First-principles data

RPBE//rev-vdW-DF2 run on surface dissociation of adsorbed I2 to 2 adsorbed I atoms on the silicon-terminated (111) facet of CoSi2 (remark: not checked against measurements) finished: ΔEr (each adsorbed species calculated separately) = -1.39 eV
optB88-vdW//rev-vdW-DF2 run on dissociation of adsorbed cyclo[CH(SiH2)CHCHCHCH] into adsorbed Cp and SiH2 on the Si-terminated (112) surface of tetragonal MoSi2 (remark: not checked against measurements; the surface itself rearranges) finished: ΔEr (each adsorbed species calculated separately) = 0.26 eV